Simulation summary

| Crystal | Symmetry | Case | measured | Method | Result |
|---|---|---|---|---|---|
| Cu2MoCl6 | #148 | (0001)-plane biaxial strain: -1.5% | - | rev-vdW-DF2 | density of states N(E) averaged over approximately EF ± 0.2 eV 0.470 states/eV per atom; spin polarization near EF 99.99 %; largest local magnetic moment (spin contribution) 1.744 Bohr magnetons; E_strain 2.639 meV/atom; mean in-plane normal stress in the tension-positive convention -1.139 GPa |
| Hf2Ta2S5Se3 | P3m1 | at 3 GPa | - | r²SCAN+D3(BJ) | atomic volume 20.4 A^3/atom |
| M'-GdTaO4 | - | - | - | DFT (PBEsol) | hole effective mass (harmonic mean over directions) 1.728 m₀; largest local magnetic moment (spin contribution) 6.870 Bohr magnetons |
| fcc Kr | #225 | - | band gap = 11.6 eV (solid, single crystal) | sX-LDA | calculated minimum direct band gap 8.140 eV |